Task: estimate the rev-vdW-DF2 result for SnGeO2 in Cm.
Answer: lattice constant a 4.949 Å, lattice constant b 4.592 Å, lattice constant c 11.66 Å, density 5.599 g/cm³, mean distance to the nearest neighbour 2.055 Å and β of the conventional cell 91.50 °

Q: What does DFT (PBEsol) give for Pb3Ge3WO12 in #146?
A: The lattice constant a is 11.41 Å, the lattice constant c is 8.644 Å, the density is 6.213 g/cm³, the mean distance to the nearest neighbour is 1.858 Å, the shortest distance from Pb to its first shell of neighbours is 2.373 Å and the longest distance from Pb to its first shell of neighbours is 2.439 Å.

Q: What does DFT (PBEsol) give for TiNbGe2Si2 in #22 (+2% axial strain in the [010] direction)?
A: The lattice constant a is 4.879 Å, the lattice constant b is 8.598 Å, the lattice constant c is 8.653 Å, the density is 6.262 g/cm³, the mean distance to the nearest neighbour is 2.569 Å and the shortest distance from Ge to its first shell of neighbours is 2.553 Å.

Q: What does DFT (PBE) give for a 2D sheet of HfSnS2Se2 (uniaxial strain of +3% in the sheet plane, transverse to the shortest primitive vector)?
A: The lattice constant a is 3.695 Å, the lattice constant b is 6.805 Å, the mean distance to the nearest neighbour is 2.579 Å, the height between the outermost atoms is 3.106 Å, the shortest distance from S to its first shell of neighbours is 2.472 Å and the transverse strain in the plane is -0.598 %.

Q: What does DFT (PBEsol) give for HfTi4V2N7 in R3m (-0.75% biaxial strain in the (0001) plane)?
A: The lattice constant a is 2.965 Å, the lattice constant c is 51.15 Å, the density is 7.292 g/cm³, the mean distance to the nearest neighbour is 2.089 Å, the shortest distance from Hf to its first shell of neighbours is 2.184 Å and the longest distance from Hf to its first shell of neighbours is 2.187 Å.

Q: What does PBE+D3(BJ) give for Sb2STe2 in #160 ((0001) in-plane biaxial strain of +0.5%)?
A: The lattice constant a is 4.165 Å, the lattice constant c is 28.52 Å, the density is 6.171 g/cm³, the mean distance to the nearest neighbour is 2.904 Å, the shortest distance from Sb to its first shell of neighbours is 2.737 Å and the longest distance from Sb to its first shell of neighbours is 3.190 Å.

Task: estimate the PBE+U result for Cs2Tl2MnO4 in #11.
Answer: lattice constant a 6.190 Å, lattice constant b 6.193 Å, lattice constant c 11.32 Å and β of the conventional cell 101.9 °

Q: What does DFT (PBE) give for ordered Sc0.25Al0.75N in #8 (Cm configuration, 42% heteroatomic pairs)?
A: The lattice constant a is 11.66 Å, the lattice constant b is 3.227 Å, the lattice constant c is 5.631 Å, the density is 3.258 g/cm³ and the mean distance to the nearest neighbour is 1.925 Å.